1. CdFe2O4 (space group I41/amd), -1% biaxial strain in the (001) plane: DFT-PBE magnetic moment 0.00 Bohr magnetons per atom
2. RuCoH3 (space group #63), cell parameters taken from ZrCoH3: revPBE magnetic moment 0.48 Bohr magnetons per atom
3. CoPtNi (space group #44), (001) biaxial strain, ε = -1%: DFT-PBEsol magnetic moment 0.94 Bohr magnetons per atom
4. Fe5Co4Pd (space group #123), +1% biaxial strain in (001), no Poisson relaxation: DFT-PBEsol magnetic moment 2.11 Bohr magnetons per atom
5. MnPtAgSn (space group #216), cell parameters taken from MnPtAgGe: PW91 magnetic moment 0.96 Bohr magnetons per atom
6. SrLa3VO8 (space group #63): PBE+U magnetic moment 0.00 Bohr magnetons per atom
7. Ba6Cr2W3O18 (space group R-3m): DFT-r2SCAN magnetic moment 0.00 Bohr magnetons per atom
8. MnAu (space group Pm-3m): DFT (LDA) (remark: not the ground state) magnetic moment 1.95 Bohr magnetons per atom
9. La2FeAlO6 (space group #123), at 6 GPa: rSCAN (remark: doubtful) magnetic moment 0.46 Bohr magnetons per atom
10. cubic Mn2O3, -0.75% strain applied along the [001] axis: PBE+U magnetic moment 1.60 Bohr magnetons per atom
11. Mn2NiAuAs2 (space group #160), cell parameters taken from Mn2NiAuSb2: LAK magnetic moment 1.52 Bohr magnetons per atom
12. L11 NiCu: WC (remark: doubtful) magnetic moment 0.08 Bohr magnetons per atom
13. Fe4O3F5 (space group #38), -2.25% strain applied along the [010] axis: DFT-PBEsol magnetic moment 0.03 Bohr magnetons per atom
14. CdFe2Al2O7 (space group #15): PBE+U magnetic moment 0.00 Bohr magnetons per atom
15. CdMnTi2O6 (space group #148), ordering with R-3 symmetry, 100% of pairs unlike: RPBE magnetic moment 0.50 Bohr magnetons per atom
16. cubic perovskite RbMnF3, +3% strain applied along the [110] axis: DFT-r2SCAN magnetic moment 0.00 Bohr magnetons per atom
17. MnP-type CrAs, (100) biaxial strain, ε = -2.4%: RPBE magnetic moment 1.21 Bohr magnetons per atom [experimental value: CrAs (zincblende, F-43m): saturation moment per atom 1.5 μB (film, 300 K, epitaxial on GaAs(001), field in plane, SQUID magnetometry)]
18. WCrO6 (space group #123), cell parameters taken from WMoO6: DFT-PBEsol magnetic moment 0.03 Bohr magnetons per atom
19. MnTe (space group #225), (111) biaxial strain, ε = +1.5%: DFT-HSE06 (remark: not the ground state; doubtful: the k-mesh, or the interpolation on it, may be too coarse) magnetic moment 2.48 Bohr magnetons per atom
20. Co4B3 (space group C2/c), +3% biaxial strain in the (100) plane, other dimensions held: DFT-PBE magnetic moment 0.22 Bohr magnetons per atom
21. NbFeCoSi (space group #216), -3% strain applied along the [110] axis: DFT-PBE magnetic moment 0.49 Bohr magnetons per atom
22. ScCrB2O6 (space group #148): PBE+U magnetic moment 0.30 Bohr magnetons per atom
23. NiP2SnSe6 (space group #5): DFT-HSE06 magnetic moment 0.20 Bohr magnetons per atom
24. Pb2FeNb6O18 (space group #146): DFT-r2SCAN magnetic moment 0.15 Bohr magnetons per atom